According to HSE, the (101) surface of Ti3MoRu2 (space group P4/mmm) (11.6 Å film) has a theoretical band gap of 0.00 eV.

According to GGA-PBEsol, a Ru substitutional on Fe in Ti2MnFePt2Al2 (space group P-4m2, #115) (1 in 4) has a substitution energy of -0.45 eV.

At the r²SCAN level, a neutral Ge-site vacancy in MgGeP2O8 (space group C2/m, #12) (48-atom cell) shows a net spin moment of the cell of 4 μB and a largest spin moment on one atom of 0.607 μB.

According to LDA, LuMn2C2 (space group Fddd, #70) has a theoretical band gap of 0.00 eV.

According to TASK, the ordered Cs0.8K0.2Au(110) surface (space group P4/mmm, #123) (11.7 Å film) has a theoretical smallest direct gap of 2.581 eV.

According to LDA, TaMn2S6 (space group C2/m, #12) has a density of states within about 0.4 eV of the Fermi level of 0.448 states/eV per atom, a spin polarisation near the Fermi level of -56.86 % and a largest spin moment on one atom of 2.584 μB.

According to HSE, a neutral Sc-site vacancy (next to 3 Rh, 1 Sc and 12 Zn) in Sc3RhZn8 (space group Cm, #8) (36-atom cell) has a density of states within about 0.4 eV of the Fermi level of 0.374 states/eV per atom.

At the GGA-PBEsol level, a neutral O-site vacancy (next to 2 Ni and 1 Ta) in NiTaO4 (space group I41md, #109) (36-atom cell) shows a mean outward shift of the defect site's first shell of neighbours of 0.214 Å and a largest shift of a host atom of 0.404 Å.

At the HSE12s level, a 2D sheet of ordered InTe0.5Se0.5 (space group P-3m1, #164) (2 layers) shows a theoretical smallest direct gap of 1.663 eV.

According to PET-OMAD-S (machine-learned potential), LaCuRhGe2 (space group I-4m2) has a formation energy of -0.70 eV per atom.

At the LDA level, the PtAg3Zn4(110) surface (space group P4/mmm, #123) (10.2 Å film) (remark: doubtful: it includes the strain energy of another functional's geometry) shows a surface energy of 1.54 J/m².

At the mBEEF level, the K2SnBr4(100) surface (space group C2/m, #12) (12.4 Å film) shows an ionization energy of 6.73 eV.